First-principles data

| formula | space group | case | functional | avg. transverse strain ε$_T$ [%] |
|---|---|---|---|---|
| ScInGaN$_3$ | No. 156 | +0.75% [1$\bar{1}$00] uniaxial strain | GGA-PBE | -0.222 |
| rutile-type CaBr$_2$ | No. 136 | +2% [110] uniaxial strain | GGA-PBEsol | -0.378 |
| Hf$_2$SnSiO$_8$ | No. 119 | -1.2% [110] uniaxial strain | GGA-PBE | 0.444 |
| Mg2TiSiO6 | R3 | -2.4% uniaxial strain along [0001] | GGA-PBEsol | 0.430 |
| moissanite-6H (SiC) | - | -0.5% [11$\bar{2}$0] uniaxial strain | GGA-PBE | 0.070 |
| Al$_3$P$_2$As | No. 156 | -3.6% [0001] uniaxial strain | GGA-PBE | 0.780 |
| ordered Cd$_{0.75}$Zn$_{0.25}$Se | No. 156 | +1.5% [11$\bar{2}$0] uniaxial strain | GGA-PBEsol | -0.524 |
| GeSi$_2$N$_4$ | No. 160 | -1.5% [0001] uniaxial strain | GGA-PBE | 0.180 |
| RuCo2NiSi8 | R3m | -1% uniaxial strain along [0001] | GGA-PBE | 0.310 |
| ReWS2Se2 | P-6m2 | +1% uniaxial strain along [1-100] | PBE+D3(BJ) | -0.201 |
| Ge$_2$As$_2$Te$_5$ | No. 164 | -1% [11$\bar{2}$0] uniaxial strain | rev-vdW-DF2 | 0.308 |
| chalcopyrite CuInSe$_2$ | - | +3% [110] uniaxial strain | GGA-PBE | -0.936 |